First-principles data

crystal & symmetry & case & method & remark & result \\
\hline
Hf$_{3}$Ge$_{2}$ & #127 & Bi at the Hf position (4-fold site), 1 out of 18 & r²SCAN+SOC & - & electronic density of states near the Fermi level (within about 0.4 eV) 0.523 states/eV per atom \\
Zn$_{3}$Mo$_{2}$O$_{9}$ & #11 & Hf at the Mo position (site 2 of 2), 1 out of 4 & r²SCAN & doubtful & net spin magnetisation per cell 2 μ_B \\
ZrAuZn$_{2}$ & #216 & - & r²SCAN & - & lattice parameter a 6.470 Å; mass per unit volume 10.28 g cm⁻³; average distance from each atom to its closest neighbor 2.801 Å; minimum atomic pair distance r$_{min}$ 2.801 Å \\
Cu4MnSe4 & I-42m & (001) surface, 22.2 Å film & HSE & - & maximum site-projected spin moment 4.143 μ_B \\
FePt5 & P4/mmm & - & HSE & - & net magnetic moment μ 0.90 μB/atom \\
Ca$_{2}$Pd$_{4}$AlGe$_{3}$ & #115 & Pb at the Al position, 1 out of 4 & r²SCAN+SOC & doubtful: it includes the strain energy of another functional's geometry & substitutional energy 1.19 eV \\
CaRu2Zn2B & P4/mmm & Cu substituting for Ru, 1 in 8 & HSE & - & electronic density of states near the Fermi level (within about 0.4 eV) 0.296 states/eV per atom \\
Mn$_{3}$Ge & #194 & In at the Ge position, 1 out of 6 & r²SCAN & doubtful: the cell isn't fully relaxed & electronic density of states near the Fermi level (within about 0.4 eV) 0.702 states/eV per atom; spin polarization ratio near the Fermi energy -31.77 %; net spin magnetisation per cell 60.72 μ_B; maximum site-projected spin moment 3.518 μ_B \\
Zn$_{2}$SeTe(110) slab & #122 & 10.4 Å thick layer & GGA-PBEsol & - & IP 5.40 eV \\
Y$_{3}$RhGa$_{3}$Sn$_{2}$ & #189 & - & N12 & - & electronic density of states near the Fermi level (within about 0.2 eV) 0.350 states/eV per atom \\
CaGeN & #129 & neutral Ca vacancy, 24-atom simulation cell & GGA-PBEsol & - & electronic density of states near the Fermi level (within about 0.4 eV) 0.181 states/eV per atom \\
ReO3-type calcium hexafluorozirconate(001) slab & - & 8.5 Å thick layer & HISS & - & computed E$_{g}$^dir 10.27 eV \\
Sc$_{3}$Ir$_{2}$Zn(101) slab & #123 & 9.1 Å thick layer & r²SCAN & doubtful & electronic density of states near the Fermi level (within about 0.2 eV) 0.679 states/eV per atom \\
Rb$_{2}$CoF$_{4}$ & #139 & - & BLYP & doubtful: it includes the strain energy of another functional's geometry & formation energy from the elements -2.52 eV per atom \\
BaPt2InSn & P21/m & (010) surface, 4.7 Å film & GGA-PBEsol & - & work function Φ 3.05 eV \\
vacancy-ordered double perovskite potassium hexachlorotitanate(111) slab & - & 16.9 Å thick layer & r²SCAN+rVV10 & - & conduction band minimum below the vacuum level 4.62 eV \\